Calculated properties

[r²SCAN with a full core hole] InGaZnO4 with an amorphous structure, O atom (of a hydroxyl; neighbours Zn at 2.00 Å (which has 4 O), Zn at 2.15 Å (4 O), In at 2.18 Å (6 O); H at 0.979 Å; 0.98 Å from the defect) at interstitial H (charge +1; as a hydroxyl; nearest metals Zn at 2.5 Å, Zn at 2.5 Å, In at 2.6 Å, Zn at 2.7 Å and Ga at 3.1 Å) (remark: such values missed their lab check; a learned potential made the glass; includes a lasting rearrangement of the glass): shift of the onset of the O K-edge absorption (relative to the same atom without the defect) = 1.52 eV, shift of the centroid of the O K-edge absorption (relative to the same atom without the defect) = 0.93 eV